Computed values

| Formula | Case | Method | Length of the Au-N bond to the dissociating ligand before dissociation [Å] | Wiberg-Mayer bond order to the leaving group (total) | Relaxed force constant of the dissociating bond [N/m] | net Bader charge on the leaving group in the reactant [e] | De to unrelaxed fragments [kJ/mol] |
|---|---|---|---|---|---|---|---|
| the gas-phase reaction AuMe3(py) → AuMe3 + pyridine | py: pyridine | PBE0-D3(BJ) | 2.153 | 0.24 | 129 | 0.18 | 141 |